Crystal  Symmetry  Theory  Remark  Energy of formation [eV per atom]
Ag5Cu4  Fmm2, orthorhombic  MACE-MPA-0 (machine-learned potential)  -  0.09
Ba8AuIn2  C2/m  GAM  doubtful: it includes the strain energy of another functional's geometry  -0.10
Cu2ZnGa2Se4S  Cm, monoclinic  DFT (PBEsol)  -  -0.51
MnFeCoNi  I-4m2, tetragonal  DFT (r2SCAN)  doubtful: it includes the strain energy of another functional's geometry  0.12